Simulation summary

a V_O defect in the vicinity of the interface between a-Al2O3 and the (11-20) surface of ZnO (3.9 Å into the ZnO from interface 2, at a site bonded to 4 Zn) was studied in TASK (remark: one site in one model; the same calculation in HSE06 missed its lab check), where its E(+2/0) − E_V, with E_V of ZnO equals 0.55 eV.